First-principles data

According to LAK, Al4CuIr in I422 has an electronic DOS in a window of about ±0.4 eV centered on the Fermi energy of 0.362 states/eV per atom. At the optB88-vdW level, neutral V_C in Ti4CN3 in R-3m (cell size N_atoms = 32) shows an electronic DOS in a window of about ±0.4 eV centered on the Fermi energy of 0.400 states/eV per atom. At the PBE level, InHf3N4 in Pm-3m shows an electronic DOS in a window of about ±0.4 eV centered on the Fermi energy of 0.287 states/eV per atom. At the r2SCAN level, CuCo3 in P-6m2 shows an electronic DOS in a window of about ±0.4 eV centered on the Fermi energy of 0.815 states/eV per atom, a spin polarization near EF of -66.82 % and a largest single-site spin moment (m_max) of 1.918 Bohr magnetons. According to LDA (VWN), Cl_B in AlB2-type YB2 (doped at 1 in 16, biaxially strained by -1% in the (0001) plane) has an electronic DOS in a window of about ±0.4 eV centered on the Fermi energy of 0.268 states/eV per atom. At the PBEsol level, neutral V_Ga (9-fold site) in Ga5Pd in I4/mcm (cell size N_atoms = 24) (remark: doubtful) shows an electronic DOS in a window of about ±0.4 eV centered on the Fermi energy of 0.310 states/eV per atom. At the PBEsol level, Fe3Ta in Fm-3m shows an electronic DOS in a window of about ±0.4 eV centered on the Fermi energy of 0.613 states/eV per atom, a spin polarization near EF of -4.45 %, a G_Hill of 93.51 GPa, a Hill-averaged Young's modulus of 248.4 GPa, a highest Γ-point phonon frequency of the simulation cell of 247.8 cm⁻¹ and a largest single-site spin moment (m_max) of 2.542 Bohr magnetons. At the r2SCAN level, a neutral Hf vacancy (next to 6 N) in Hf4CN3 in Pm-3m (32-atom cell) shows an electronic DOS in a window of about ±0.4 eV centered on the Fermi energy of 0.207 states/eV per atom. At the TPSS level, Cu9NiPt2 in P4/mmm (remark: doubtful) shows an electronic DOS in a window of about ±0.4 eV centered on the Fermi energy of 0.461 states/eV per atom. According to PBEsol, Mg5In in P-62m has an electronic DOS in a window of about ±0.4 eV centered on the Fermi energy of 0.373 states/eV per atom. At the rev-vdW-DF2 level, AlNb6As in Pm-3 (remark: doubtful) shows an electronic DOS in a window of about ±0.4 eV centered on the Fermi energy of 0.973 states/eV per atom. At the PBE level, a neutral B interstitial in WN in P63mc (36-atom cell) shows an electronic DOS in a window of about ±0.4 eV centered on the Fermi energy of 0.568 states/eV per atom. At the r2SCAN level, N substituting for O (site 1 of 4) in WRe2O9 in P4/mmm (11.1% N) (remark: doubtful) shows an electronic DOS in a window of about ±0.4 eV centered on the Fermi energy of 0.164 states/eV per atom. According to PBEsol, a two-dimensional (2D) nanosheet of Sn2Ge2Te5Se3 has an electronic DOS in a window of about ±0.4 eV centered on the Fermi energy of 0.485 states/eV per atom and an E_mix (reference: SnGeSe4 and SnGeTe4 sheets of the same type) of 23.18 meV atom⁻¹. At the PBE level, B3InP2As2 in P1 (remark: doubtful: the average over energy may be far from the value at the Fermi level itself, and can even change the other way) shows an electronic DOS in a window of about ±0.4 eV centered on the Fermi energy of 0.121 states/eV per atom. According to LDA, C49-TiSi2 has an electronic DOS in a window of about ±0.4 eV centered on the Fermi energy of 0.279 states/eV per atom. According to PBEsol, Ga8CoLu2 in P4/mmm has an electronic DOS in a window of about ±0.4 eV centered on the Fermi energy of 0.353 states/eV per atom. According to PBE, Ru2Cl3Br3 in Amm2 (remark: doubtful) has an electronic DOS in a window of about ±0.4 eV centered on the Fermi energy of 0.623 states/eV per atom. According to PBEsol, AuSn4 in C2/c has an electronic DOS in a window of about ±0.4 eV centered on the Fermi energy of 0.413 states/eV per atom. According to PBE, Mo4Ti3ZrSi8 in C2 has an electronic DOS in a window of about ±0.4 eV centered on the Fermi energy of 0.606 states/eV per atom. At the PBEsol level, C substituting for B in Ru7B3 in P63mc (16.7% C) shows an electronic DOS in a window of about ±0.4 eV centered on the Fermi energy of 0.851 states/eV per atom. At the PBE level, Al_Ge in Cu2LaGe2 in I4/mmm (doped with 25% aluminum) shows an electronic DOS in a window of about ±0.4 eV centered on the Fermi energy of 0.356 states/eV per atom. According to revTPSS, Ga4Al2ZnAgHf4 in P-1 has an electronic DOS in a window of about ±0.4 eV centered on the Fermi energy of 0.511 states/eV per atom. According to r2SCAN, Ti_Nb in Nb2TaC3 in P-3m1 (substituted fraction x = 1/8) has an electronic DOS in a window of about ±0.4 eV centered on the Fermi energy of 0.333 states/eV per atom.